Calculated properties

crystal  symmetry  case  functional  remark  surface energy [J m⁻²]
CdLi$_2$SiGe$_2$(11$\bar{2}$0) surface  R3m, no. 160  6.5 Å thick film  PET-OMat-S (machine-learned potential)  -  0.41
CsBaI3  Pnma  (010) surface, 10.5 Å film  PBEsol  -  0.19
Pb5SeTe4  R-3m  (11-20) surface, 6.8 Å film  PBEsol  -  0.51
Rh-Ni-Al compound RhNi$_2$Al$_3$  C2/m, no. 12  (001) surface plane, 12.4 Å thick film  PBE  doubtful: it includes the strain energy of another functional's geometry  1.48
Heusler TiFe2Sn  Fm-3m  (110) surface, 4.2 Å film  MACE-MPA-0 (machine-learned potential)  -  1.68
aluminum indium oxide AlInO$_3$  P6$_3$/mmc, no. 194  (10$\bar{1}$0) surface plane, 8.5 Å thick film  r2SCAN  -  1.13
Ti-Ni-Cu-Zn compound TiNiCuZn  P4mm, no. 99  (110) surface plane, 8.6 Å thick film  PBE  -  1.34
CuO  P42/mmc  (101) surface, 5.1 Å film  SevenNet-l3i5 (machine-learned potential)  -  0.50
palladium phosphide PdP$_2$  C2/c, no. 15  (001) surface plane, 12.4 Å thick film  PET-OMat-S (machine-learned potential)  -  1.40
Fe2PtPd  Pmmm  (110) surface, 4.3 Å film  PBE  doubtful: it includes the strain energy of another functional's geometry  1.64
Si$_3$C(11$\bar{2}$0) surface  R3m, no. 160  9.9 Å thick film  r2SCAN  -  0.93
layered hexagonal AlN(10$\bar{1}$0) surface  P6$_3$/mmc, no. 194  14.3 Å thick film  PBE+D3  doubtful: it includes the strain energy of another functional's geometry  2.21